First-principles data

Q: What does r2SCAN give for a Zn atom (bonded to 5 O; 3.73 Å from the defect) at an O vacancy holding two H (charge 0; as two H on metals; the missing O was bonded to 1 In, 1 Ga and 2 Zn; nearest metals Ga at 1.8 Å, Zn at 1.8 Å, Zn at 2.5 Å, In at 2.9 Å and Zn at 3.5 Å) in non-crystalline In–Ga–Zn oxide with [In]:[Ga]:[Zn] = 1:3:6 (remark: not checked against measurements; a learned potential made the glass; includes a lasting rearrangement of the glass; with the core hole its sign may differ)?
A: The ΔEB(Zn 1s, initial state) with respect to the pristine-film Zn average is 0.05 eV and the initial-state Zn 1s core-level binding energy shift relative to the same atom in the defect-free structure is 0.14 eV.